{"formula": "2-atom W cluster on chlorinated monoclinic HfO2(-111), with 2.3 terminal Cl and 6.9 bridging Cl per nm²", "case": "lowest form found, including any reaction with the surface", "xc": "rev-vdW-DF2", "remark": "the same calculation in r2SCAN+rVV10 missed its lab check; may include a change of the surface itself; it reacts with the surface, and a lower structure may well be missing", "average adatom–adatom binding energy per atom of the cluster, isolated-adatom reference (positive = attractive) [eV]": 0.52, "formation energy per metal atom (reference: bulk metal) [eV]": 4.06, "per-atom atomization energy of the supported cluster, to free atoms and the bare surface [eV]": 4.68}
{"formula": "gas-phase dissociation InCl(OEt)⁻ → InCl + OEt⁻", "xc": "ωB97M-V//ωB97X-D3(BJ)", "remark": "not checked against measurements", "ΔE_diss(0 K) [eV]": 2.43}
{"formula": "ruthenium", "sg": "P63/mmc, #194", "case": "alternating A- and B-type close-packed steps on the (0001) surface, unreconstructed, one layer high, from the vicinal (01-16) surface with terraces 7.0 Å wide, mean of two alternating steps", "xc": "DFT-PBEsol", "remark": "such dipoles came out smaller than the few measured ones", "step-induced dipole moment μ per edge repeat (μ > 0 lowers the work function) [D]": 0.202}
{"formula": "gas-phase dissociative ionization e⁻ + SiMe2(OSiH3) → SiMe(OSiH3)⁺ + CH3 + 2 e⁻", "xc": "ωB97M-V//ωB97X-D3(BJ)", "remark": "not checked against measurements", "thermochemical threshold Eth(0 K) [eV]": 10.11}
{"formula": "the reaction MoBr2* → MoBr* + Br* on Mo(321)", "xc": "rev-vdW-DF2", "remark": "this method missed its lab check", "transition-state energy relative to the adsorbed reactant [eV]": 0.07}
{"formula": "CuAu-I ordered InGaAs2", "case": "H_i center, In and Ga in alternate (001) planes (the real alloy is mostly random), charge +1, Cs symmetry, local vibrational mode: the highest of 3, mainly a stretch of As-H", "xc": "DFT-r2SCAN", "remark": "rough, as the stretch pulls hard on its neighbours", "deuterium isotopic shift Δν in the harmonic approximation (D substituted for the defect H) [cm⁻¹]": -579.7, "H/D wavenumber ratio in the harmonic approximation on deuteration of the defect": 1.406}
{"formula": "bare monoclinic WO3(001)", "case": "ordered monolayer of the thiol C12H26S (R-SH → RS* + H*, R = dodecyl, H* on a surface anion), 3.69 molecules per nm², 2 per cell", "xc": "r²SCAN+rVV10 on rev-vdW-DF2 geometries", "remark": "not checked against measurements; protons moved, so the layer isn't quite the equation's product", "grafting energy per molecule from the vapour onto the ungrafted surface (favourable when negative) [eV]": -1.90}
{"formula": "C adatom on freestanding monolayer 1T-SnS2", "xc": "DFT-HSE06", "remark": "the same atoms are lower as another defect; such sites, shapes and spins missed their lab check", "Bader charge of C for the defect in charge state -2 [e]": -0.80}
{"formula": "the gas-phase dissociative ionization e⁻ + SiMe2(CF3) → SiMe(CF3) + CH3⁺ + 2 e⁻", "xc": "r²SCAN-D4//ωB97X-D3(BJ)", "remark": "not checked against measurements", "thermochemical threshold Eth(0 K) [eV]": 12.99}
{"formula": "gaseous SiCl2(AsH3)", "case": "name: (arsine)dichlorosilicon", "xc": "ωB97X-D3(BJ)", "Si–Cl distance (center to ligand) [angstrom]": 2.134, "R_Si–As [angstrom]": 2.560, "As–Si–Cl angle [degrees]": 86, "angle Cl-Si-Cl [degrees]": 100}
{"formula": "amorphous SiO2 film surface with an areal OH density of 4.1/nm²", "case": "reaction O-[C3H9Si]* + ZnEt2 → O-ZnEt* + [C3H9Si]Et (ZnEt2 = diethylzinc) at a full inhibitor layer of (dimethylamino)trimethylsilane (bound by SiMe3(NMe2) + H* → SiC3H9* + C2H7N; 2.8 per nm²), 1.45 nm² cell, gas at 10 Pa", "xc": "transition-state theory on rev-vdW-DF2//r²SCAN+rVV10", "remark": "not checked against measurements; one patch of a glass that a learned potential made; the slab has a lower form; with estimated vibrations", "log10(net TOF / s⁻¹) at 150 °C, without competing reactions": -22.1, "log10(net TOF / s⁻¹) at 250 °C, without competing reactions": -18.2, "log10(net TOF / s⁻¹) at 350 °C, without competing reactions": -15.5}
{"formula": "bare copper(111)", "case": "dicarbonyl(methylcyclopentadienyl)(nitrosyl)molybdenum adsorbed, 0.88 nm² cell", "xc": "transition-state theory on r²SCAN+rVV10", "Arrhenius activation energy of molecular desorption at 250 °C [eV]": 1.22, "log₁₀ of the Arrhenius prefactor for desorption of the intact molecule, in s⁻¹, at 250 °C": 18.3, "decadic logarithm of the molecular desorption rate constant in s⁻¹ at 150 °C": 3.7, "decadic logarithm of the molecular desorption rate constant in s⁻¹ at 250 °C": 6.5, "decadic logarithm of the molecular desorption rate constant in s⁻¹ at 350 °C": 8.4, "decadic logarithm of the molecular desorption rate constant in s⁻¹ at 450 °C": 9.7}